{"compound": "Rh(CH₂CHCH₂)₃* dissociation into Rh(CH₂CHCH₂)₂* and CH₂CHCH₂* on Rh(111) with 7.6 preadsorbed CO per nm²", "system": "1.57 nm² surface supercell", "method": "harmonic transition-state theory on RPBE//rev-vdW-DF2", "remark": "the path may rise further; any barrier to entering the layer is left out; only an estimate, as no saddle converged; may be too fast, as any rise to the separated fragments isn't counted", "common logarithm of the reaction probability per surface collision from the gas phase at 300 °C, layer blocking not included": -11.5}
{"compound": "CH₃CH₂OH* → CH₃CH₂O* + H* on Mo(110) precovered with 3.6 PF₃/nm²", "system": "1.12 nm² surface supercell", "method": "harmonic transition-state theory on optB88-vdW//rev-vdW-DF2", "remark": "the same calculation in rev-vdW-DF2 missed its lab check on clean surfaces' barriers; any barrier to entering the layer is left out", "common logarithm of the reaction probability per surface collision from the gas phase at 300 °C, layer blocking not included": 0.0}
{"compound": "Ir(CH₂CHCH₂)₃* → Ir(CH₂CHCH₂)₂(CH₂CCH₂)* + H* on Ir(111) precovered with 3.7 NH/nm²", "system": "1.61 nm² surface supercell", "method": "harmonic transition-state theory on optB88-vdW//rev-vdW-DF2", "remark": "the same calculation in rev-vdW-DF2 missed its lab check on clean surfaces' barriers; counts from the reactant's rearranged layer; the top may be too high, as its layer is in a higher form than the reactant's; the search may have missed a lower arrangement of the layer; the barrier may be too low, as DFT didn't follow the whole path; any barrier to entering the layer is left out; may be too fast, as any rise to the separated fragments isn't counted", "common logarithm of the reaction probability per surface collision from the gas phase at 300 °C, layer blocking not included": -1.0}
{"compound": "reaction RuCp2* → Ru(cyclo[CCHCHCHCH])(Cp)* + H* on Ru(0001) precovered with 7.5 CO per nm²", "system": "1.59 nm² surface supercell", "method": "harmonic transition-state theory on optB88-vdW//rev-vdW-DF2", "remark": "the same calculation in rev-vdW-DF2 missed its lab check on clean surfaces' barriers; any barrier to entering the layer is left out; may be too fast, as any rise to the separated fragments isn't counted", "common logarithm of the reaction probability per surface collision from the gas phase at 300 °C, layer blocking not included": 0.0}